First-principles data

Calculations on Sr and Sn co-doped wurtzite GaN (8.33% and 8.33% of cation sites, respectively) (stress-free, one quasi-random Ga40Sr4Sn4N48 cell, uniform polarization reversal through the layered hexagonal structure) with r²SCAN+rVV10 yield a mean anion displacement relative to the cations of 1.283 Å and an effective charge of an anion over its travel of -2.98 e.